First-principles data

Compound	Space group	System	Functional	Remark	Result
beta-Si3N4	P63/m	Fe on Si's site, charge 0, spin 2, about Cs symmetry, nucleus: N with 2 Si at 1.73 to 1.74 Å and 1 Fe at 1.81 Å, 1.81 Å from the atom with the most spin	r2SCAN on HSE06 geometries	the ground state is unsure; the sign means little, as η is near 1	¹⁴N nuclear quadrupole coupling constant 2.59 MHz
wurtzite GaN	P63mc	Ga on N's site, charge +2, spin 1, about C3v symmetry, nucleus: N with 4 Ga at 1.92 to 1.96 Å, 3.3 Å from the atom with the most spin, mean of 3 alike	r2SCAN on HSE06 geometries	-	¹⁴N nuclear quadrupole coupling constant -0.47 MHz; integrated spin magnetization in the atom's Voronoi volume 0.037 electrons
wurtzite AlN	P63mc	interstitial Al, charge 0, spin 1/2, about Cs symmetry, nucleus: N with 4 Al at 1.87 to 1.89 Å, 1.89 Å from the atom with the most spin	r2SCAN on HSE06 geometries	-	¹⁴N nuclear quadrupole coupling constant 0.45 MHz; integrated spin magnetization in the atom's Voronoi volume 0.052 electrons